crystal  symmetry  functional  WGP extinction ratio at λ = 365 nm [dB]  WGP transmittance T at λ = 365 nm [%]
Li₂In₂AlGe₂As  #36  Meep, on r²SCAN with the gap of HSE06  46.8  61